DFT results

CoTa4Si(101) slab (space group P4/mcc), slab thickness = 5.8 Å / HSE06 / workfunction: 4.25 eV
LaAl2Ge2, (11-20) film, about 8 Å thick, with Sr for the outermost La / PBEsol / workfunction: 3.39 eV